Simulation summary

Within r2SCAN, TiCu2Ga (P4/mmm) is found to have a product of resistivity and electron mean free path in the ab plane of 11.14 10⁻¹⁶ Ω m² and a product of resistivity and electron mean free path along the c direction of 5.040 10⁻¹⁶ Ω m².
Na3SeO4F (P-43m) was studied in SevenNet-0 (machine-learned potential), where its speed of sound (longitudinal, polycrystalline) equals 4.372 km/s, its polycrystalline shear wave velocity equals 2.095 km/s and its Debye temperature Θ_D from the average sound velocity equals 287.0 K.
Within WC, RuAl5 (P2/m) is found to have a cell volume per atom of 15 A^3/atom.
Within HISS, MgCdHg2S4 (I-42m) is found to have a theoretical band gap of 2.2 eV.
Within PET-MAD-S 1.6 (machine-learned potential), Sr2PdPtH8 (C2/m) is found to have a formation energy from the elements of -0.5 eV atom⁻¹.
Within optB88-vdW, Ca4CuZn (P4/mmm) is found to have a cell volume per atom of 29 A^3/atom.
Within HSE06, Cd2SSe (I41/amd) (biaxially strained by -1.5% in the (001) plane) is found to have a theoretical E_g^dir of 1.553 eV, a total energy per atom referenced to zero strain of 4.309 meV atom⁻¹ and a direction-averaged in-plane stress σ_ip (positive for tension) of -2.206 GPa.
Within PBEsol, SnTaNbSO5 (Cm) is found to have a theoretical band gap of 1.8 eV.